* Mg3Ba2Si4 (space group P-1, triclinic), Ga_Si (site 2 of 4), 1 in 16: r²SCAN average DOS within approximately ±0.4 eV of the Fermi level 0.228 states/eV per atom
* Ga2CuRu (space group P4/mmm, tetragonal): r²SCAN theoretical band-gap energy 0.00 eV
* Al2Ta2Ti3C3 (space group R3m, rhombohedral), neutral V_C (site 3 of 3), 40-atom cell: PBEsol average DOS within approximately ±0.4 eV of the Fermi level 0.434 states/eV per atom
* Sn2ReMoS8 (space group P1, triclinic): rVV10 average DOS within approximately ±0.4 eV of the Fermi level 0.373 states/eV per atom
* (010) BiIn2Au3 surface (space group Cmcm, orthorhombic), 3.8 Å film: PBEsol average DOS within approximately ±0.2 eV of the Fermi level 0.460 states/eV per atom
* Au2Nb (space group I4/mmm, tetragonal), neutral Au_Nb, 27-atom cell, Nb-rich: PBEsol+SOC formation energy E_f 1.42 eV
* As5P (space group Aem2, orthorhombic): r²SCAN+D3(BJ) (remark: doubtful: it includes the strain energy of another functional's geometry) ΔEf 0.04 eV per atom
* (100) Al3Ni5 surface (space group Pbam, orthorhombic), 12.4 Å film: r²SCAN+rVV10 average DOS within approximately ±0.2 eV of the Fermi level 0.507 states/eV per atom
* AgCsO (space group I4/mmm, tetragonal), neutral O_i, 36-atom cell, from the pure elements: r²SCAN formation energy E_f 0.14 eV
* SnZr4 (space group Imma, orthorhombic): TM average DOS within approximately ±0.4 eV of the Fermi level 1.150 states/eV per atom
* HfMnF6 (space group R-3, rhombohedral), Lu_Hf, 1 in 4: r²SCAN+rVV10 (remark: doubtful: it relaxed to a cell whose proportions differ from the given one's by over 8%) net spin magnetization integrated over the cell 19 μ_B, maximum atom-resolved spin moment 4.428 μ_B
* Al3Zr5N (space group P63/mcm, hexagonal), P_N, 1 in 4: PBEsol average DOS within approximately ±0.4 eV of the Fermi level 0.725 states/eV per atom
* (110) SnAgMg surface (space group F-43m, cubic), 4.6 Å film: LDA electron work function 4.44 eV
* Ir3PtGa4 (space group P4/mmm), neutral Ga-on-Pt antisite, 32-atom cell: r²SCAN+D3(BJ)-ATM+SOC average DOS within approximately ±0.4 eV of the Fermi level 0.308 states/eV per atom
* Ni4CaO8 (space group R-3m, rhombohedral), As_Ni (site 1 of 2), 1 in 8: r²SCAN unit-cell edge length a 5.680 Å, c-axis lattice parameter 16.37 Å, ⟨d⟩ from the doped site to its 6 NNs 1.851 Å, change in average atomic volume -1.113 %
* PtIr8 (space group I4/mmm, tetragonal), neutral O_i, 27-atom cell: r²SCAN largest host-atom relaxation distance 0.271 Å